Computed values

At the r²SCAN+U level, MgNi4O8 [#160] shows a modulus of rigidity (G) of 61 GPa and a modulus of elasticity in tension of 160 GPa.
At the r2SCAN level, α-ThC2 [#15] shows a modulus of rigidity (G) of 53 GPa and a modulus of elasticity in tension of 138 GPa.
According to r²SCAN+rVV10, CaNi2Ge2 [#139] has a modulus of rigidity (G) of 47 GPa and a modulus of elasticity in tension of 122 GPa.
At the r2SCAN level, TbSnTe [#129] shows a modulus of rigidity (G) of 35 GPa and a modulus of elasticity in tension of 88 GPa.
According to r2SCAN, CoRu3 [#187] has a modulus of rigidity (G) of 163 GPa and a modulus of elasticity in tension of 411 GPa.
According to r2SCAN, TiSi2O6 [#136] has a modulus of rigidity (G) of 175 GPa and a modulus of elasticity in tension of 435 GPa.
According to r2SCAN, BaCuScTe3 [#63] has a modulus of rigidity (G) of 23 GPa and a modulus of elasticity in tension of 59 GPa.
According to r2SCAN, NiTaO4 [#109] has a modulus of rigidity (G) of 95 GPa and a modulus of elasticity in tension of 246 GPa.
According to PBEsol, D019 Ni3Sn has a modulus of rigidity (G) of 75 GPa and a modulus of elasticity in tension of 200 GPa.
At the PBEsol level, Sc4Se3S [#65] shows a modulus of rigidity (G) of 47 GPa and a modulus of elasticity in tension of 121 GPa.
According to r²SCAN+rVV10, ZnBe2Te3 [Imm2] has a modulus of rigidity (G) of 36 GPa and a modulus of elasticity in tension of 89 GPa.
At the r2SCAN level, SrIrSi3 [#107] shows a modulus of rigidity (G) of 57 GPa and a modulus of elasticity in tension of 147 GPa.
At the r2SCAN level, Mg6Se5S [#157] shows a modulus of rigidity (G) of 18 GPa and a modulus of elasticity in tension of 48 GPa.
At the r²SCAN+D4 level, La4Rh2Br3 [P-3m1] shows a modulus of rigidity (G) of 14 GPa and a modulus of elasticity in tension of 36 GPa.
At the r2SCAN level, PbIn2O5 [#63] shows a modulus of rigidity (G) of 44 GPa and a modulus of elasticity in tension of 119 GPa.
At the r2SCAN level, SrZnSi [#194] shows a modulus of rigidity (G) of 44 GPa and a modulus of elasticity in tension of 103 GPa.